TiO(SO4)·H2O (P212121): calculated and measured properties

Density
- calculated, r2SCAN: 2.73 g/cm³
- calculated, r2SCAN+rVV10: 2.81 g/cm³
- experiment: 2.71 g/cm³ (orthorhombic)